Computed values

When MnPd3O6 [P2/m] (temperature: 300) is calculated with r2SCAN+U (remark: without scattering by electrons or spins; metallic, and in good metals electrons carry most of the heat; the lattice part leaves out scattering by electrons, so may be too high), the largest principal value of the r2SCAN+U BTE lattice thermal conductivity tensor at room temperature is 38.18 W/(m K), the r2SCAN+U BTE mean phonon thermal conductivity at room temperature neglecting phonon-isotope scattering is 25.75 W/(m K), the κph,a (300 K, r2SCAN+U BTE) is 21.63 W/(m K), the b-axis lattice thermal conductivity κl at room temperature from Boltzmann transport theory at the r²SCAN+U level is 38.18 W/(m K) and the κL along c at room temperature (r2SCAN+U, phonon BTE) is 16.68 W/(m K). When the magnesium nickel oxide MgNi₄O₈ [Imm2] (temperature: 300) is calculated with r2SCAN+U (remark: without scattering by spins), the largest principal value of the r2SCAN+U BTE lattice thermal conductivity tensor at room temperature is 20.57 W/(m K), the r2SCAN+U BTE mean phonon thermal conductivity at room temperature neglecting phonon-isotope scattering is 18.37 W/(m K), the κph,a (300 K, r2SCAN+U BTE) is 17.32 W/(m K), the b-axis lattice thermal conductivity κl at room temperature from Boltzmann transport theory at the r²SCAN+U level is 20.57 W/(m K) and the κL along c at room temperature (r2SCAN+U, phonon BTE) is 16.34 W/(m K). We ran r2SCAN+U on the lutetium copper oxide LuCuO₂ [R3̄m] (temperature: 300) and found that its largest principal value of the r2SCAN+U BTE lattice thermal conductivity tensor at room temperature is 24.94 W/(m K), its r2SCAN+U BTE mean phonon thermal conductivity at room temperature neglecting phonon-isotope scattering is 22.35 W/(m K), its r2SCAN+U BTE 4ph share of heat-carrying phonon scattering at room temperature is 13.0 %, its Λ50 (r2SCAN+U phonon BTE, 300 K) is 183.0 nm, its κph,a (300 K, r2SCAN+U BTE) is 20.71 W/(m K) and its b-axis lattice thermal conductivity κl at room temperature from Boltzmann transport theory at the r²SCAN+U level is 20.71 W/(m K). We ran r2SCAN+U on antiferrodistortive TiSrO₃ (temperature: 300) and found that its largest principal value of the r2SCAN+U BTE lattice thermal conductivity tensor at room temperature is 6.11 W/(m K), its r2SCAN+U BTE mean phonon thermal conductivity at room temperature neglecting phonon-isotope scattering is 5.92 W/(m K), its r2SCAN+U BTE 4ph share of heat-carrying phonon scattering at room temperature is 18.3 %, its Λ50 (r2SCAN+U phonon BTE, 300 K) is 2.1 nm, its κph,a (300 K, r2SCAN+U BTE) is 5.80 W/(m K) and its b-axis lattice thermal conductivity κl at room temperature from Boltzmann transport theory at the r²SCAN+U level is 5.80 W/(m K). As measured, TiSrO3 (cubic, Pm-3m) has a thermal conductivity of 12.5 W/(m K) (single crystal, 250 K). When the iron iridium oxide FeIrO₄ [P2/c] (temperature: 300) is calculated with r2SCAN+U (remark: without scattering by electrons or spins; metallic, and in good metals electrons carry most of the heat; the lattice part leaves out scattering by electrons, so may be too high), the largest principal value of the r2SCAN+U BTE lattice thermal conductivity tensor at room temperature is 17.12 W/(m K), the r2SCAN+U BTE mean phonon thermal conductivity at room temperature neglecting phonon-isotope scattering is 13.53 W/(m K), the κph,a (300 K, r2SCAN+U BTE) is 11.83 W/(m K), the b-axis lattice thermal conductivity κl at room temperature from Boltzmann transport theory at the r²SCAN+U level is 11.86 W/(m K) and the κL along c at room temperature (r2SCAN+U, phonon BTE) is 16.72 W/(m K). We ran r2SCAN+U on the lithium manganese oxide Li₄Mn₃O₈ [C2/m] (temperature: 300) (remark: without scattering by spins) and found that its largest principal value of the r2SCAN+U BTE lattice thermal conductivity tensor at room temperature is 7.17 W/(m K), its r2SCAN+U BTE mean phonon thermal conductivity at room temperature neglecting phonon-isotope scattering is 5.73 W/(m K), its κph,a (300 K, r2SCAN+U BTE) is 7.15 W/(m K), its b-axis lattice thermal conductivity κl at room temperature from Boltzmann transport theory at the r²SCAN+U level is 7.09 W/(m K) and its κL along c at room temperature (r2SCAN+U, phonon BTE) is 4.07 W/(m K). We ran r2SCAN+U+rVV10 on Ni3V2O8 [Cmce] (temperature: 300) (remark: without scattering by spins) and found that its largest principal value of the r2SCAN+U BTE lattice thermal conductivity tensor at room temperature is 15.20 W/(m K), its r2SCAN+U BTE mean phonon thermal conductivity at room temperature neglecting phonon-isotope scattering is 14.03 W/(m K), its κph,a (300 K, r2SCAN+U BTE) is 14.71 W/(m K), its b-axis lattice thermal conductivity κl at room temperature from Boltzmann transport theory at the r²SCAN+U level is 11.79 W/(m K) and its κL along c at room temperature (r2SCAN+U, phonon BTE) is 15.20 W/(m K). When ScVO3 [Ibca] (temperature: 300) is calculated with r2SCAN+U (remark: without scattering by spins), the largest principal value of the r2SCAN+U BTE lattice thermal conductivity tensor at room temperature is 16.73 W/(m K), the r2SCAN+U BTE mean phonon thermal conductivity at room temperature neglecting phonon-isotope scattering is 16.12 W/(m K), the κph,a (300 K, r2SCAN+U BTE) is 16.73 W/(m K), the b-axis lattice thermal conductivity κl at room temperature from Boltzmann transport theory at the r²SCAN+U level is 16.67 W/(m K) and the κL along c at room temperature (r2SCAN+U, phonon BTE) is 14.95 W/(m K). When Mn3Cr(PO4)4 [P1] (temperature: 300) is calculated with r2SCAN+U (remark: without scattering by spins), the largest principal value of the r2SCAN+U BTE lattice thermal conductivity tensor at room temperature is 6.15 W/(m K), the r2SCAN+U BTE mean phonon thermal conductivity at room temperature neglecting phonon-isotope scattering is 5.88 W/(m K), the κph,a (300 K, r2SCAN+U BTE) is 5.97 W/(m K), the b-axis lattice thermal conductivity κl at room temperature from Boltzmann transport theory at the r²SCAN+U level is 6.11 W/(m K) and the κL along c at room temperature (r2SCAN+U, phonon BTE) is 5.53 W/(m K). When PtCu₂Y₂Ba₃O₁₀ [C2/m] (temperature: 300, grain: 50) is calculated with r2SCAN+U (remark: without scattering by spins), the largest principal value of the r2SCAN+U BTE lattice thermal conductivity tensor at room temperature is 4.09 W/(m K), the r2SCAN+U BTE mean phonon thermal conductivity at room temperature neglecting phonon-isotope scattering is 3.60 W/(m K), the κph,a (300 K, r2SCAN+U BTE) is 3.36 W/(m K), the b-axis lattice thermal conductivity κl at room temperature from Boltzmann transport theory at the r²SCAN+U level is 3.88 W/(m K) and the κL along c at room temperature (r2SCAN+U, phonon BTE) is 3.84 W/(m K). We ran r2SCAN+U on the gadolinium copper oxide Gd₃CuO₆ [P1̄] (temperature: 300) (remark: without scattering by spins) and found that its largest principal value of the r2SCAN+U BTE lattice thermal conductivity tensor at room temperature is 4.01 W/(m K), its r2SCAN+U BTE mean phonon thermal conductivity at room temperature neglecting phonon-isotope scattering is 3.68 W/(m K), its κph,a (300 K, r2SCAN+U BTE) is 4.01 W/(m K), its b-axis lattice thermal conductivity κl at room temperature from Boltzmann transport theory at the r²SCAN+U level is 3.99 W/(m K) and its κL along c at room temperature (r2SCAN+U, phonon BTE) is 3.08 W/(m K). We ran r2SCAN+U on NiGeTeO₆ [P312] (temperature: 300) (remark: without scattering by spins) and found that its largest principal value of the r2SCAN+U BTE lattice thermal conductivity tensor at room temperature is 16.20 W/(m K), its r2SCAN+U BTE mean phonon thermal conductivity at room temperature neglecting phonon-isotope scattering is 14.74 W/(m K), its κph,a (300 K, r2SCAN+U BTE) is 16.20 W/(m K), its b-axis lattice thermal conductivity κl at room temperature from Boltzmann transport theory at the r²SCAN+U level is 16.20 W/(m K) and its κL along c at room temperature (r2SCAN+U, phonon BTE) is 10.82 W/(m K). When TiNiTeO₆ [P4₂nm] (temperature: 300) is calculated with r2SCAN+U (remark: without scattering by spins), the largest principal value of the r2SCAN+U BTE lattice thermal conductivity tensor at room temperature is 15.71 W/(m K), the r2SCAN+U BTE mean phonon thermal conductivity at room temperature neglecting phonon-isotope scattering is 15.94 W/(m K), the κph,a (300 K, r2SCAN+U BTE) is 15.71 W/(m K), the b-axis lattice thermal conductivity κl at room temperature from Boltzmann transport theory at the r²SCAN+U level is 15.71 W/(m K) and the κL along c at room temperature (r2SCAN+U, phonon BTE) is 15.54 W/(m K). We ran r2SCAN+U on the strontium vanadium oxide SrV₃O₈ [C2/c] (temperature: 300) (remark: without scattering by spins) and found that its largest principal value of the r2SCAN+U BTE lattice thermal conductivity tensor at room temperature is 3.10 W/(m K), its r2SCAN+U BTE mean phonon thermal conductivity at room temperature neglecting phonon-isotope scattering is 2.35 W/(m K), its κph,a (300 K, r2SCAN+U BTE) is 2.02 W/(m K), its b-axis lattice thermal conductivity κl at room temperature from Boltzmann transport theory at the r²SCAN+U level is 3.10 W/(m K) and its κL along c at room temperature (r2SCAN+U, phonon BTE) is 2.00 W/(m K). We ran r2SCAN+U on the lanthanum molybdenum oxide LaMoO₃ [Pnma] (temperature: 300) (remark: without scattering by spins) and found that its largest principal value of the r2SCAN+U BTE lattice thermal conductivity tensor at room temperature is 5.38 W/(m K), its r2SCAN+U BTE mean phonon thermal conductivity at room temperature neglecting phonon-isotope scattering is 5.30 W/(m K), its κph,a (300 K, r2SCAN+U BTE) is 5.32 W/(m K), its b-axis lattice thermal conductivity κl at room temperature from Boltzmann transport theory at the r²SCAN+U level is 5.05 W/(m K) and its κL along c at room temperature (r2SCAN+U, phonon BTE) is 5.38 W/(m K). We ran r2SCAN+U on the barium nickel oxide BaNiO₃ [P6₃cm] (temperature: 300) and found that its largest principal value of the r2SCAN+U BTE lattice thermal conductivity tensor at room temperature is 38.22 W/(m K), its r2SCAN+U BTE mean phonon thermal conductivity at room temperature neglecting phonon-isotope scattering is 15.89 W/(m K), its r2SCAN+U BTE 4ph share of heat-carrying phonon scattering at room temperature is 12.6 %, its Λ50 (r2SCAN+U phonon BTE, 300 K) is 19.3 nm, its κph,a (300 K, r2SCAN+U BTE) is 2.68 W/(m K) and its b-axis lattice thermal conductivity κl at room temperature from Boltzmann transport theory at the r²SCAN+U level is 2.68 W/(m K). When the magnesium molybdenum oxide MgMo₂O₄ [Fd3̄m] (temperature: 300) is calculated with r2SCAN+U (remark: without scattering by spins), the largest principal value of the r2SCAN+U BTE lattice thermal conductivity tensor at room temperature is 19.00 W/(m K), the r2SCAN+U BTE mean phonon thermal conductivity at room temperature neglecting phonon-isotope scattering is 18.44 W/(m K), the κph,a (300 K, r2SCAN+U BTE) is 16.95 W/(m K), the b-axis lattice thermal conductivity κl at room temperature from Boltzmann transport theory at the r²SCAN+U level is 16.95 W/(m K) and the κL along c at room temperature (r2SCAN+U, phonon BTE) is 19.00 W/(m K). We ran r2SCAN+U+rVV10 on Ti₃GeO₈ [Cmmm] (temperature: 300) and found that its largest principal value of the r2SCAN+U BTE lattice thermal conductivity tensor at room temperature is 9.94 W/(m K), its r2SCAN+U BTE mean phonon thermal conductivity at room temperature neglecting phonon-isotope scattering is 8.55 W/(m K), its r2SCAN+U BTE 4ph share of heat-carrying phonon scattering at room temperature is 13.4 %, its Λ50 (r2SCAN+U phonon BTE, 300 K) is 8.3 nm, its κph,a (300 K, r2SCAN+U BTE) is 6.99 W/(m K) and its b-axis lattice thermal conductivity κl at room temperature from Boltzmann transport theory at the r²SCAN+U level is 9.94 W/(m K). When Cu₃SiO₅ [C2/m] (temperature: 300) is calculated with r2SCAN+U (remark: without scattering by spins), the largest principal value of the r2SCAN+U BTE lattice thermal conductivity tensor at room temperature is 7.11 W/(m K), the r2SCAN+U BTE mean phonon thermal conductivity at room temperature neglecting phonon-isotope scattering is 4.37 W/(m K), the κph,a (300 K, r2SCAN+U BTE) is 4.35 W/(m K), the b-axis lattice thermal conductivity κl at room temperature from Boltzmann transport theory at the r²SCAN+U level is 3.37 W/(m K) and the κL along c at room temperature (r2SCAN+U, phonon BTE) is 6.86 W/(m K). When CaTiB₂O₆ [R3̄] is calculated with r2SCAN+U+rVV10, the largest principal value of the r2SCAN+U BTE lattice thermal conductivity tensor at room temperature is 11.41 W/(m K). When the copper nickel oxide Cu₂NiO₃ [Pmmn] (temperature: 300, grain: 1) is calculated with r2SCAN+U (remark: without scattering by spins), the largest principal value of the r2SCAN+U BTE lattice thermal conductivity tensor at room temperature is 25.52 W/(m K), the r2SCAN+U BTE mean phonon thermal conductivity at room temperature neglecting phonon-isotope scattering is 20.80 W/(m K), the κph,a (300 K, r2SCAN+U BTE) is 25.52 W/(m K), the b-axis lattice thermal conductivity κl at room temperature from Boltzmann transport theory at the r²SCAN+U level is 20.11 W/(m K) and the κL along c at room temperature (r2SCAN+U, phonon BTE) is 15.62 W/(m K). We ran r2SCAN+U on Ti2VO4 [C2/m] (temperature: 300, grain: 50) (remark: without scattering by spins) and found that its largest principal value of the r2SCAN+U BTE lattice thermal conductivity tensor at room temperature is 22.57 W/(m K), its r2SCAN+U BTE mean phonon thermal conductivity at room temperature neglecting phonon-isotope scattering is 19.21 W/(m K), its κph,a (300 K, r2SCAN+U BTE) is 13.62 W/(m K), its b-axis lattice thermal conductivity κl at room temperature from Boltzmann transport theory at the r²SCAN+U level is 20.79 W/(m K) and its κL along c at room temperature (r2SCAN+U, phonon BTE) is 22.22 W/(m K). We ran r2SCAN+U on CuHgMn2O6 [C2/m] (temperature: 300) (remark: without scattering by spins) and found that its largest principal value of the r2SCAN+U BTE lattice thermal conductivity tensor at room temperature is 24.66 W/(m K), its r2SCAN+U BTE mean phonon thermal conductivity at room temperature neglecting phonon-isotope scattering is 21.19 W/(m K), its κph,a (300 K, r2SCAN+U BTE) is 23.06 W/(m K), its b-axis lattice thermal conductivity κl at room temperature from Boltzmann transport theory at the r²SCAN+U level is 22.35 W/(m K) and its κL along c at room temperature (r2SCAN+U, phonon BTE) is 18.18 W/(m K). We ran r2SCAN+U on the iron titanium oxide Fe₂Ti₂O₇ [P1̄] (temperature: 300) (remark: without scattering by spins) and found that its largest principal value of the r2SCAN+U BTE lattice thermal conductivity tensor at room temperature is 7.18 W/(m K), its r2SCAN+U BTE mean phonon thermal conductivity at room temperature neglecting phonon-isotope scattering is 6.19 W/(m K), its κph,a (300 K, r2SCAN+U BTE) is 5.97 W/(m K), its b-axis lattice thermal conductivity κl at room temperature from Boltzmann transport theory at the r²SCAN+U level is 5.94 W/(m K) and its κL along c at room temperature (r2SCAN+U, phonon BTE) is 6.28 W/(m K).